DFT-PBEsol predicts that monoclinic PtNi$_{5}$Ge$_{2}$Si$_{4}$ (space group No. 6) has a shortest Si–X distance (X in the first shell) of 2.283 angstrom and a longest Si bond length in the first coordination shell of 2.772 angstrom. DFT-PBE gives monoclinic Sn$_{4}$Ge$_{3}$ (space group No. 12) (at 8 gigapascals) a longest Ge bond length in the first coordination shell of 3.400 angstrom and a volumetric strain of -12.18 %. PET-OMat-S (machine-learned potential) gives Mg4MnN4 (space group P-43m) a longitudinal sound speed in the polycrystalline material of 7.604 km s⁻¹, a transverse sound velocity v$_{t}$ of the polycrystalline aggregate of 3.951 km s⁻¹ and a Debye temperature (elastic) of 567.1 K. SCAN predicts that tetragonal TiNbN$_{2}$ (space group No. 123) (under uniaxial strain of -1.6% in the [001] direction) (remark: doubtful: the k-mesh, or the interpolation on it, may be too coarse) has a near-Fermi-level density of states (DOS, window half-width ≈ 0.2 eV) of 0.448 states/eV per atom and an average v$_{F}$ of 7.905 10⁵ m/s.